Crystal; Symmetry; System; Functional; Remark; Result
silicon carbide; No. 65; +4.5% shear strain between [010] and [100]; rev-vdW-DF2; -; "elastic strain energy 1.122 meV atom⁻¹; σ_shear 0.577 GPa"
ordered Sr0.75Ca0.25Br2; No. 139; +3% uniaxial strain along [001], other dimensions held; r²SCAN+rVV10; -; "elastic strain energy 6.055 meV atom⁻¹; uniaxial stress (+ tensile, − compressive) 1.942 GPa"
cubic antiperovskite Ca3GeO; No. 221; +1.5% uniaxial strain along [001], other dimensions held; BEEF-vdW; -; "elastic strain energy 1.546 meV atom⁻¹; uniaxial stress (+ tensile, − compressive) 1.609 GPa"
ZnCaP; No. 12; +3% uniaxial strain along [010], other dimensions held; LDA; -; "elastic strain energy 5.948 meV atom⁻¹; uniaxial stress (+ tensile, − compressive) 3.219 GPa"
Zn5MgTe6; No. 156; +0.8% biaxial strain in the (10-10) plane; r2SCAN; -; "elastic strain energy 1.026 meV atom⁻¹; average in-plane stress (σxx + σyy)/2 (tensile > 0) 0.694 GPa"
ordered chalcopyrite zinc tin phosphide; -; +0.8% biaxial strain in the (100) plane; PET-OMat-S+D3(BJ) (machine-learned potential); -; "elastic strain energy 0.941 meV atom⁻¹; average in-plane stress (σxx + σyy)/2 (tensile > 0) 0.812 GPa"
strontium zinc oxide; No. 166; +2% biaxial strain in the (10-10) plane, other dimensions held; PBEsol; -; "elastic strain energy 8.266 meV atom⁻¹; average in-plane stress (σxx + σyy)/2 (tensile > 0) 3.441 GPa"
LaSr2NaSe4; No. 10; -1.5% biaxial strain in the (001) plane, other dimensions held; vdW-DF; -; "elastic strain energy 4.043 meV atom⁻¹; average in-plane stress (σxx + σyy)/2 (tensile > 0) -1.433 GPa"
AlSc2N3; No. 12; +0.75% shear strain between [010] and [100]; r2SCAN; -; "elastic strain energy 0.257 meV atom⁻¹; σ_shear 1.052 GPa"
Zn3Hg2Cd3S8; No. 156; -3% biaxial strain in the (0001) plane, other dimensions held; Stillinger-Weber (force field); -; "elastic strain energy 24.16 meV atom⁻¹; average in-plane stress (σxx + σyy)/2 (tensile > 0) -5.760 GPa"
orthorhombic vanadium pentoxide; No. 59; +3% biaxial strain in the (100) plane; MACE-MPA-0+D3(BJ) (machine-learned potential); -; "elastic strain energy 6.936 meV atom⁻¹; average in-plane stress (σxx + σyy)/2 (tensile > 0) 2.551 GPa"
Fe2Mn; No. 63; +1.2% biaxial strain in the (100) plane; MEAM (force field); -; "elastic strain energy 2.069 meV atom⁻¹; average in-plane stress (σxx + σyy)/2 (tensile > 0) 2.325 GPa"
BeZnTe2; P-4m2; +1.6% uniaxial strain along [110], other dimensions held; PET-OMat-S (machine-learned potential); -; "elastic strain energy 1.612 meV atom⁻¹; uniaxial stress (+ tensile, − compressive) 1.214 GPa"
HgZn4SSe4; R3m; -0.5% biaxial strain in the (10-10) plane; Stillinger-Weber (force field); -; "elastic strain energy 0.386 meV atom⁻¹; average in-plane stress (σxx + σyy)/2 (tensile > 0) -0.537 GPa"
ZnHgSTe; No. 24; +1.5% uniaxial strain along [001]; r2SCAN; -; "elastic strain energy 0.660 meV atom⁻¹; uniaxial stress (+ tensile, − compressive) 0.533 GPa"
InTi3N; No. 221; +3% uniaxial strain along [001]; SG4; -; "elastic strain energy 0.410 meV atom⁻¹; uniaxial stress (+ tensile, − compressive) 1.823 GPa"
La2SeF2Cl2; R-3m; +1.2% uniaxial strain along [1-100]; rVV10; -; "elastic strain energy 0.917 meV atom⁻¹; uniaxial stress (+ tensile, − compressive) 1.063 GPa"
SnCu4GeS6; No. 8; +1% biaxial strain in the (100) plane; PET-OMat-S (machine-learned potential); -; "elastic strain energy 1.587 meV atom⁻¹; average in-plane stress (σxx + σyy)/2 (tensile > 0) 1.290 GPa"
Al2GaIn3N6; No. 156; +2.4% biaxial strain in the (0001) plane, other dimensions held; r2SCAN; -; "elastic strain energy 17.04 meV atom⁻¹; average in-plane stress (σxx + σyy)/2 (tensile > 0) 8.252 GPa"
CdZn2STe2; I-4m2; +3% uniaxial strain along [001]; MACE-MPA-0 (machine-learned potential); -; "elastic strain energy 2.540 meV atom⁻¹; uniaxial stress (+ tensile, − compressive) 1.000 GPa"
ordered CdS0.2Te0.8; No. 82; +2.25% shear strain between [001] and [110]; r2SCAN; -; "elastic strain energy 1.084 meV atom⁻¹; σ_shear 0.468 GPa"
laitakarite (Bi4Se3); -; -1.5% uniaxial strain along [1-100]; HSE06+D3(BJ); -; "elastic strain energy 1.240 meV atom⁻¹; uniaxial stress (+ tensile, − compressive) -0.970 GPa"
CsH2I; No. 59; +0.8% biaxial strain in the (001) plane; WC; -; "elastic strain energy 0.175 meV atom⁻¹; average in-plane stress (σxx + σyy)/2 (tensile > 0) 0.122 GPa"
Al3NAs2; No. 119; +4.5% biaxial strain in the (001) plane; r2SCAN; -; "elastic strain energy 33.27 meV atom⁻¹; average in-plane stress (σxx + σyy)/2 (tensile > 0) 6.569 GPa"
La6MnZnN2; I4/mmm; -2.4% biaxial strain in the (110) plane; HSE06; doubtful; "elastic strain energy 8.557 meV atom⁻¹; average in-plane stress (σxx + σyy)/2 (tensile > 0) -2.269 GPa"
wurtzite cadmium sulfide; No. 186; +0.5% uniaxial strain along [1-100]; rSCAN; -; "elastic strain energy 0.090 meV atom⁻¹; uniaxial stress (+ tensile, − compressive) 0.248 GPa"
1T-titanium disulfide; No. 164; +3.6% shear strain between [1-100] and [11-20]; HSE06+D3(BJ); -; "elastic strain energy 5.187 meV atom⁻¹; σ_shear 2.564 GPa"
Ruddlesden–Popper Ti2Sr3O7; No. 139; +1.6% biaxial strain in the (001) plane; rigid-ion Morse (force field); -; "elastic strain energy 4.248 meV atom⁻¹; average in-plane stress (σxx + σyy)/2 (tensile > 0) 3.131 GPa"
beta-cristobalite SiO2; I-42d; +2.4% shear strain between [110] and [001]; MS2; -; "elastic strain energy 0.658 meV atom⁻¹; σ_shear 0.594 GPa"
Ag2CdPbS2Se2; Fmm2; +3.6% shear strain between [100] and [010]; MACE-MPA-0 (machine-learned potential); -; "elastic strain energy 0.404 meV atom⁻¹; σ_shear 0.128 GPa"
Ge2S3; No. 148; +2% uniaxial strain along [0001], other dimensions held; rVV10; -; "elastic strain energy 0.784 meV atom⁻¹; uniaxial stress (+ tensile, − compressive) 0.557 GPa"
InGa2Al3Sb6; P3m1; +2% biaxial strain in the (11-20) plane; PBEsol; -; "elastic strain energy 6.862 meV atom⁻¹; average in-plane stress (σxx + σyy)/2 (tensile > 0) 1.863 GPa"